DFT results

(101) ZrCo2Ni4 surface (space group I4/mmm, #139), film thickness 7.3 Å
functional: AM05
density of states within about 0.2 eV of the Fermi energy: 1.300 states/eV per atom
degree of spin polarisation around EF: -55.99 %
largest local magnetic moment (spin contribution): 1.601 Bohr magnetons

(110) Sc5Co4Pd surface (space group P4/mmm, #123), film thickness 4.3 Å
functional: DFT (r2SCAN)
work function φ: 3.3 eV

ZrIrAs (space group P-62m)
functional: OFR2
density of states within about 0.2 eV of the Fermi energy: 0.667 states/eV per atom

Au3Cu2 (space group I4/mmm), (110) surface, 6.0 Å film
functional: MACE-MPA-0 (machine-learned potential)
surface energy: 1.0 J/m^2
measured: Cu0.4Au0.6 (alloy): mean surface energy = 0.91 J/m² (1123 K)

MgCo3Al2, thin (110)-oriented layer, ~8 Å thick, outermost Al replaced by In
functional: PBEsol+DMFT
largest screened d-shell local moment in the paramagnetic phase: 0.601 Bohr magnetons
largest unscreened (instantaneous) d-shell local moment: 1.443 Bohr magnetons
mass enhancement m*/m: 1.885

(11-20) VHfNbC3 surface (space group P3m1, #156), film thickness 4.7 Å
functional: hybrid DFT (HSE06)
remark: doubtful: it includes the strain energy of another functional's geometry
surface energy: 3.5 J/m^2

CuIrRu8Ni6 (space group C2/m, #12)
functional: DFT (PBEsol)
density of states within about 0.4 eV of the Fermi energy: 1.323 states/eV per atom
VRH shear modulus G: 140.0 GPa
polycrystalline Young's modulus (Hill): 361.0 GPa
highest Gamma-point phonon wavenumber of the calculated cell: 265.6 cm-1
formation energy referenced to the P2/m phases of CuRu4Ni3 and IrRu4Ni3: 4.110 meV per atom
Poisson's ratio (Voigt–Reuss–Hill average): 0.289

NpN (space group Fm-3m), (001) surface, 4.8 Å film
functional: HISS
remark: doubtful: the cells may be in different spin or electronic states, so their differences needn't come from the stated change
largest local magnetic moment (spin contribution): 3.100 Bohr magnetons

TiNiAl2 (space group P3m1, #156), Zn substitutional on Ni (Zn_Ni), 1/9 substitution
functional: DFT (r2SCAN)
substitutional energy: 0.8 eV

MnCo2Ge (space group I4/mmm)
functional: PBEsol+DMFT
largest screened d-shell local moment in the paramagnetic phase: 3.392 Bohr magnetons
largest unscreened (instantaneous) d-shell local moment: 3.574 Bohr magnetons

ScPd2AgGa2 (space group P-3m1, #164), neutral Pd-on-Ag antisite defect (Pd_Ag), 36-atom cell, μi = μi(pure element)
functional: r²SCAN+SOC
defect formation energy: -1.1 eV

ordered W0.75Mo0.25N (space group Pmn2_1, #31)
functional: PET-OMat-S (machine-learned potential)
remark: without LO-TO splitting
ω_max(Γ): 583 cm-1

WTiSiGe3 (space group C2), (100) surface, 10.5 Å film
functional: optB86b-vdW
work function φ: 4.6 eV

MgCd2Hf3N6 (space group P31m, #157)
functional: DFT (PBEsol)
heat of formation: -1.1 eV per atom

(100) Nb3W3Mo2 surface (space group Immm, #71), film thickness 9.0 Å
functional: DFT (PBEsol)
surface energy: 3.0 J/m^2

ordered Sn0.4Ge0.2Si0.4 (space group C2/m, #12)
functional: MACE-MPA-0 (machine-learned potential)
heat of formation: 0.1 eV per atom